Simulation summary

At the DFT-PBE level, WMoO6 (space group P4/mmm) (remark: without LO-TO splitting) shows a highest phonon wavenumber at q = 0 (without LO–TO splitting) of 967 cm⁻¹. At the PET-OMat-S (machine-learned potential) level, Cr3MoO8 (space group P2/m) (remark: without LO-TO splitting) shows a highest phonon wavenumber at q = 0 (without LO–TO splitting) of 647 cm⁻¹. According to PET-OMAD-S (machine-learned potential), MoNb (space group Cmmm) (under +1.5% shear between [010] and [100]) (remark: without LO-TO splitting) has a highest phonon wavenumber at q = 0 (without LO–TO splitting) of 236 cm⁻¹. At the DFT-PBE level, SnZrSr2O6 (space group C2/m) (remark: without LO-TO splitting) shows a highest phonon wavenumber at q = 0 (without LO–TO splitting) of 744 cm⁻¹.